Simulation summary

Calculations on gaseous RhI (name: rhodium monoiodide) with B2GP-PLYP-D3(BJ)//ωB97X-D3(BJ) (remark: not checked against measurements) yield an adiabatic electron affinity of 1.68 eV.

Calculations on an O atom (bonded to 1 In and 2 Ga; 2.74 Å from the defect) at an O vacancy (charge 0; the missing O was bonded to 1 In and 2 Ga; nearest metals Ga at 1.9 Å, In at 2.2 Å, Ga at 3.0 Å, In at 3.0 Å and Zn at 3.5 Å) in glassy InGaZnO4 with r2SCAN (remark: not checked against measurements; a learned potential made the glass; includes a lasting rearrangement of the glass; with the core hole its sign may differ) yield an initial-state O 1s core-level binding energy shift relative to the O average in the defect-free film of -0.11 eV and an O 1s binding energy shift without final-state effects, relative to the same atom in the absence of the defect of -0.15 eV.

With HSE06 on r2SCAN geometries, we obtain for a Ga atom (bonded to 4 O; 2.59 Å from the defect) at an O vacancy (charge +2; the missing O was bonded to 2 In and 1 Ga; nearest metals In at 2.3 Å, In at 2.4 Å, Ga at 2.6 Å, Zn at 3.4 Å and Ga at 3.5 Å) in amorphous In-Ga-Zn-O (In:Ga:Zn = 3:1:2) (remark: such values missed their lab check; a learned potential made the glass) a quadrupole interaction constant C_Q of the ⁷¹Ga nucleus of -19.7 MHz.

Calculations on an isolated pair of neutral Ru and I atoms (lowest electronic state found, relative to the separate atoms) with scalar-relativistic ωB97M-V (remark: not checked against measurements) yield a two-body interaction energy at 1.4 Å separation of 48.13 eV, a two-body interaction energy at 1.5 Å separation of 30.57 eV, a two-body interaction energy at 1.6 Å separation of 18.93 eV, a two-body interaction energy at 1.8 Å separation of 5.905 eV, a two-body interaction energy at 2 Å separation of 0.255 eV and a two-body interaction energy at 2.2 Å separation of -2.075 eV.

With HSE06 ΔSCF on r2SCAN+rVV10 geometries, we obtain for a C atom (bonded to O and Mo, and to O of the surface) of intact adsorbed Mo(CO)6 on hydroxylated monoclinic HfO2(-111), with 2.3 terminal OH and 2.3 bridging OH per nm² (coverage 0.76 per nm²) (remark: not checked against measurements; a bond of the surface opens; less sure, as electrons probably drifted into a level that the hole pulls down) a core-level C 1s binding-energy shift (relative to C bonded to O and Mo in gaseous hexacarbonylmolybdenum) of -1.29 eV.

Calculations on the loss of one O atom from adsorbed HCO to the Ru(10-15) surface, leaving CH* and O* with harmonic transition-state theory on rev-vdW-DF2 (remark: this method missed its lab check on barriers) yield a base-10 logarithm of the forward reaction rate constant in s⁻¹ at 200 °C of 7.9, a base-10 logarithm of the forward reaction rate constant in s⁻¹ at 300 °C of 8.8, a base-10 logarithm of the forward reaction rate constant in s⁻¹ at 400 °C of 9.5 and a log10(k_rev/s⁻¹) at 300 °C, per site at unit coverages of -0.2.

Calculations on the band of the O-H stretch of hydrogen-bonded OH bonded to two Al (the 3rd highest in wavenumber of 4 such; one mode per cell) at the reacting site before the step O-H* + O-MoF5* → (O)2MoF4* + HF (earlier: MoF6 binds at O-H and loses F as HF) on hydroxyl-terminated α-Al2O3(0001) (15.3 μ-OH/nm²) (1.4 nm² surface cell) with rev-vdW-DF2 (remark: not checked against measurements) yield an IR intensity per cell with the field normal to the surface of 6.3 km/mol.

Calculations on SiF(CH3)2* → SiFCH3* + CH3* on Mo(110) with RPBE//rev-vdW-DF2 yield an activation energy from the adsorbed reactant of 0.62 eV.

With r2SCAN+rVV10//rev-vdW-DF2, we obtain for the reaction Rh(CH2CHCH2)3(g) + 9/2 N2H4(g) → Rh(s) + 6 HCN(g) + 15/2 H2(g) + 3/2 N2(g) + 3 CH4(g) (remark: this method missed its lab check, putting depositions too far uphill) a ΔE_el for the reaction of 3.78 eV, a reaction free energy at 200 °C with each gas at 1 bar of -6.75 eV, a reaction free energy at 300 °C with each gas at 1 bar of -8.47 eV and a reaction free energy at 400 °C with each gas at 1 bar of -10.21 eV.

Calculations on CF3COOH adsorbed on Si(100)-(2×1), with one H on each dimer atom (coverage 0.85 per nm², intact) with r2SCAN+rVV10 (remark: at best metastable, as a reacted form is lower in r2SCAN+rVV10) yield a shortest adsorbate-surface H···H contact (non-bonded) of 1.65 Å, a maximum change in C–O bond length upon adsorption of -0.012 Å, a maximum change in O–H bond length upon adsorption of 0.012 Å and a maximum change in C–F bond length upon adsorption of 0.005 Å.

With r2SCAN, we obtain for vacancy-compensated Ga-doped Pca2₁ ZrO2, Ga on 6.25% of cation sites and vacancies on 1.56% of O sites (ε_biax = 0%, (001) film, one Zr30Ga2O63 SQS, monodomain, axes: 1 long, 3 along P (P = 0 in fluorite)) (remark: not checked against measurements) a piezoelectric modulus d33,f of a laterally clamped film along the surface normal of -2.97 pm/V.

Calculations on the unimolecular decomposition of AsO2H(g) to AsO2(g) and H(g) with r2SCAN-D4//ωB97X-D3(BJ) (remark: not checked against measurements) yield a bond dissociation energy at 0 K of 2.29 eV.

With PBE0-D3(BJ)/SMD//B3LYP-D4, we obtain for hydrolytic cleavage of the silicon–oxygen bond of the SiO2 model compound Si(OSiH3)(OH)F-OSiH3 by H2O in an aqueous medium (pure water, 3 explicit water molecules added, associative alternative to the lowest pathway identified) (remark: this method missed its lab check) a ΔG‡(25 °C, largest rise from reactants or any earlier minimum) of 61.1 kJ mol⁻¹.

With r2SCAN+rVV10, we obtain for (Zn, Nb)-codoped w-GaN with Zn on 8.33% and Nb on 4.17% of cation sites (stress-free, Ga42Zn4Nb2N48 SQS supercell, one configuration, monodomain) (remark: this method missed its lab check) a piezoelectric strain coefficient d33 of 3.3 pm/V, a piezoelectric strain coefficient d31 of -1.6 pm/V, a piezoelectric strain coefficient d15 of -3.2 pm/V and an effective piezoelectric coefficient d33,f of a clamped film along c of 2.36 pm/V.

With LAK + Boltzmann transport with a constant mean free path, we obtain for AlPt2 (space group Pmma) (structure optimized with r2SCAN, axes chosen so that a > c > b) (remark: the same calculation in r2SCAN missed its lab check; the mean Hall coefficient's sign depends on the scattering that is assumed) an ordinary R_H at 295 K (H ∥ a, low-field limit, negative if electron-like) of -1.22 ×10⁻¹⁰ m³/C, a weak-field ordinary Hall coefficient at 295 K with the magnetic field along the b axis of -2.32 ×10⁻¹⁰ m³/C, an ordinary Hall coefficient R_0 in the low-field limit (T = 295 K, H ∥ c, negative for electrons) of 13.1 ×10⁻¹⁰ m³/C and a direction-averaged ordinary low-field Hall coefficient R_H at 295 K (negative for electrons) of 3.20 ×10⁻¹⁰ m³/C.

With rev-vdW-DF2, we obtain for Ir(211) slab with adsorbed atomic H a q_ads (Bader) of -0.16 e, a work function change upon adsorption at one adsorbate per 1.09 nm² of 0.05 eV and an upper end of the adsorbate's harmonic vibrational spectrum of 1363 1/cm.

With r2SCAN-D4//ωB97X-D3(BJ), we obtain for the gas-phase dissociative ionization e⁻ + ZrCl3(NHtBu) → ZrCl3 + NHtBu⁺ (rearranged) + 2 e⁻ (remark: not checked against measurements) a minimum energy thermochemically required for the reaction at 0 K of 9.04 eV.

Calculations on the gas-phase dipolar dissociation e⁻ + SiH(SiH3)2 → SiH3SiH⁻ + SiH3⁺ + e⁻ with PBE0-D3(BJ)//ωB97X-D3(BJ) (remark: not checked against measurements) yield a minimum energy thermochemically required for the reaction at 0 K of 9.20 eV.

Calculations on the gallium-hydrogen pair (Ga_Si–H_i) in low quartz (silica) (charge -1, spin 1/2, about C1 symmetry, nucleus: Ga with 3 O at 1.82 to 1.93 Å, part of the defect and with the most spin) with HSE06 (remark: this charge is never the stable one; the isotropic part lacks core polarization) yield a Fermi contact term for ⁶⁹Ga of 4435 MHz and an anisotropic part (A∥ − a_iso)/2 of the ⁶⁹Ga hyperfine interaction of 92.5 MHz.

With HSE06, we obtain for an indium vacancy in cubic indium oxide (charge +2, spin 3/2, on the In site with 6 O at a mean 2.19 Å, about C2 symmetry, nucleus: In with 6 O at 2.13 to 2.23 Å, 2.18 Å from the atom with the most spin, mean of 2 alike) (remark: a lower, rearranged state exists; the state is in doubt; the ground state is unsure; the isotropic part lacks core polarization) a ¹¹⁵In HFC tensor principal value closest to zero of -29.1 MHz, a principal ¹¹⁵In hyperfine coupling constant of intermediate magnitude of -29.7 MHz and a ¹¹⁵In hyperfine A-tensor eigenvalue with the largest absolute value of -31.4 MHz.

With r2SCAN+rVV10//rev-vdW-DF2, we obtain for the reaction IrCp(CO)* → Ir(CO)* + (Cp)* on Al/Ir-terminated IrAl(110) (remark: this method puts whole depositions too far uphill) a ΔE_rxn (species adsorbed separately) of 0.61 eV.

Calculations on the reactant-complex minimum on the gas-phase potential energy surface for HfCl4 + Si(OH)(OSiH3)3 → Hf(OSi(OSiH3)3)Cl3 + HCl (singlet; second reactant: a molecular model of a lone silanol; surface modeled: silica) with PBE0-D3(BJ)//ωB97X-D3(BJ) (remark: not checked against measurements) yield an enthalpy at 298 K with respect to the infinitely separated reactants of -79.3 kJ mol⁻¹.

Calculations on an O atom (bonded to 4 In; 2.76 Å from the defect) at an O vacancy (charge 0; the missing O was bonded to 3 In and 1 Zn; nearest metals In at 1.9 Å, In at 2.0 Å, In at 2.4 Å, Zn at 2.7 Å and Ga at 3.6 Å) in amorphous In-Ga-Zn-O (In:Ga:Zn = 4:1:1) with r2SCAN (remark: such values missed their lab check; a learned potential made the glass; it may ionize in a larger cell) yield a ¹⁷O quadrupolar coupling constant C_Q of -2.63 MHz and an asymmetry parameter η of the electric field gradient tensor of 0.43.

With optB88-vdW//rev-vdW-DF2, we obtain for the reaction NbI2* + H* → NbI* + HI* on Si-terminated NbSi2(10-12) (remark: this method puts whole depositions too far uphill; the surface itself rearranges) a ΔE_rxn (species adsorbed separately) of 1.88 eV.

With DD-PBE0 on HSE06 geometries, we obtain for a silicon vacancy in zinc-blende SiGe (an ordered alloy, charge -2, spin 1, about C3v symmetry, nucleus: Si with 4 Ge at 2.40 Å, 6.2 Å from the atom with the most spin, mean of 3 alike) (remark: the ground state is unsure; the isotropic part lacks core polarization) an A_iso(²⁹Si) of -4.24 MHz and an axial spin-dipolar term b of the ²⁹Si A-tensor (A∥ = a_iso + 2b) of -0.68 MHz.

With PBEsol + Landauer transport, we obtain for the sigma 9 asymmetric [1-10] tilt boundary between the (111) and (-1-15) faces of two fcc Cu grains (remark: the same calculation in r2SCAN missed its lab check; a lower structure may exist) a specific resistance (resistance × area) of 0.144 fΩ m², a mean reflection coefficient for electrons arriving from the (111) grain of 13.3 %, a mean reflection coefficient for electrons arriving from the (-1-15) grain of 14.7 % and an area-normalised Landauer conductance, G/A of 0.9671 ×10¹⁵ S/m².

With HSE06, we obtain for Y on Ca's site in CaF2 (space group Fm-3m) (in its lowest form at each charge) (remark: not checked against measurements) a relaxation volume in charge state +1 with the Fermi level at the valence band maximum of -0.5 Å3, a relaxation volume for q = +1, E_F at the CBM of 11.7 Å3, a dΔE_f/dε for (001) in-plane biaxial strain (positive in tension), q = +1, ε_F = 0 at the VBM of 4 meV/% and a dE_f/dε (uniaxial stress ∥ [110], tensile ε > 0, q = +1, E_F = E_VBM) of 1 meV/%.

With HSE06-D3//r2SCAN+rVV10, we obtain for AlMe3 adsorbed on GaN(10-10), with one NH2 on each top Ga and one H on each top N (molecularly adsorbed at 1.01 per nm²) (remark: not checked against measurements; counts from the monomer, though the vapour can be largely dimers) an adsorption energy E_ads (negative = exothermic) of -1.63 eV.

Calculations on the reaction SnCl3* + F* → Sn vacancy + SnFCl3(g) at a top Sn atom (originally bonded to 5 O and 1 F) on fluorinated rutile SnO2(110), with 9.3 F per nm² (1.29 nm² cell) with rev-vdW-DF2//r2SCAN+rVV10 (remark: not checked against measurements; a state may be metastable; sensitive to the slab's thickness) yield an etch product desorption energy of 1.98 eV.

Calculations on the C40 VSi2(0001) / 7 atomic planes of Ta-terminated rock-salt TaN(111) / C40 VSi2(0001) junction (written from the bottom layer up, lattice-matched with 3:7:3 surface cells, strains up to 3.1%, close-packed rows misoriented by 18° at the lower interface and 18° at the upper) with RPBE (remark: the same calculation in r2SCAN missed its lab check; an idealized interface) yield a W_ad between TaN and the overlying VSi2 of 4.16 J/m^2.

With PBEsol, we obtain for (Ca, Si)-codoped w-GaN with Ca on 8.33% and Si on 8.33% of cation sites ((0001) film, ε_xx = ε_yy = -2%, single SQS cell (Ga40Ca4Si4N48)) (remark: not checked against measurements) a c-axis longitudinal speed of sound under open-circuit conditions of 7.98 km/s.

Calculations on the gas-phase dissociative electron attachment e⁻ + ZrBr3 → ZrBr2⁻ + Br with PBE0-D3(BJ)//ωB97X-D3(BJ) (remark: not checked against measurements; a ground state's spin is unsure) yield a minimum energy thermochemically required for the reaction at 0 K of 3.20 eV.